| formula | space group | theory | result |
|---|---|---|---|
| calcium magnesium silicide | P21/m | r2SCAN shifted to the HSE06 gap | refractive index at 589 nm (along b) 4.96; refractive index at 589 nm (at 28° from c) 5.34; refractive index at 589 nm (at 28° from a) 5.93 |
| Pb(PF6)Br | P1 | r2SCAN shifted to the HSE06 gap with spin–orbit coupling | refractive index at 589 nm (nearly perpendicular to the ab plane) 1.62; refractive index at 589 nm (at 8° from a) 1.88; refractive index at 589 nm (perpendicular to the ac plane) 1.98 |
| Mg3NpO6 | R-3 | r2SCAN shifted to the HSE06 gap | refractive index at 589 nm (across c) 1.96; refractive index at 589 nm (along c) 1.95 |
| C13H13ClN2OS | P-1 | r2SCAN+rVV10 shifted to the HSE06 gap | refractive index at 589 nm (at 35° from c) 1.72; refractive index at 589 nm (at 48° from b) 1.79; refractive index at 589 nm (at 16° from a) 2.11 |
| Cu2ZnF8 | P21/c | r2SCAN shifted to the HSE06 gap | refractive index at 589 nm (along b) 1.52; refractive index at 589 nm (at 35° from a) 1.98; refractive index at 589 nm (at 54° from c) 2.02 |
| SrAl2Se4 | Cccm | r2SCAN+rVV10 shifted to the HSE06 gap | refractive index at 589 nm (along a) 2.44; refractive index at 589 nm (along b) 2.33; refractive index at 589 nm (along c) 2.33 |
| Na3Ni2OsO6 | C2/m | r2SCAN+U shifted to the HSE06 gap | refractive index at 589 nm (perpendicular to the ab plane) 2.01; refractive index at 589 nm (along b) 2.25; refractive index at 589 nm (along a) 2.27 |
| Cs2Ac2US6 | C2/m | r2SCAN+rVV10 shifted to the HSE06 gap | refractive index at 589 nm (perpendicular to the ab plane) 1.94; refractive index at 589 nm (along a) 2.07; refractive index at 589 nm (along b) 2.07 |